formula & case & functional & remark & result \\
\hline
low-cristobalite SiO$_2$(101) with surface chlorine at an areal density of 4.9 nm⁻² & surface Cl atom (bonded to O of the adsorbate; 0.3 Å above the adsorbate-free surface's top heavy atom) beside reacted atomic O (turned into ClO (with Cl from the slab, on Si)), adsorbed at an areal density of 0.61/nm² & PBEsol ΔSCF on r2SCAN+rVV10 geometries & its lab check passed, but had no case like this; other products may be lower; less sure, as electrons probably drifted into a level that the hole pulls down & Cl 2p3/2 binding energy (referenced to the vacuum level of the adsorbate-free surface, calibrated to one measured line) 207.00 eV \\
Ru(0001) slab with an ordered (2×2) overlayer of O adatoms in threefold hcp positions (¼ monolayer) & Cl atom (bonded to Al, and to Ru of the surface) of intact adsorbed AlMe2Cl, adsorbed at an areal density of 0.99/nm² & PBEsol ΔSCF on r2SCAN+rVV10 geometries & its lab check passed, but had no case like this & Cl 2p3/2 core-level binding energy (CLBE, Fermi-level reference, aligned to one measured peak) 198.45 eV \\
Si(110), with one H on each top Si atom & Cl atom (in Cl2HMoO2; bonded to Mo; one of 2 alike) of reacted MoO2Cl2 (turned into Cl2HMoO2 (with H from the slab, on Si)), coverage 0.80 per nm² & PBEsol ΔSCF on r2SCAN+rVV10 geometries & its lab check passed, but had no case like this; other products may be lower; less sure, as electrons probably drifted into a level that the hole pulls down; a charge-transfer final state, so the main line may lie higher & Cl 2p3/2 binding energy (referenced to the vacuum level of the adsorbate-free surface, calibrated to one measured line) 203.29 eV \\